{"formula": "low-density a-InGaZnO4 model with ρ = 4.75 g·cm⁻³", "case": "O atom (bonded to 2 Ga and 1 Zn at 1.81 to 1.98 Å), quenched structure 5, no defects", "xc": "r2SCAN meta-GGA", "remark": "such values missed their lab check; a learned potential made the glass", "quadrupole coupling C_Q of ¹⁷O [MHz]": 5.29, "field-gradient asymmetry η": 0.53}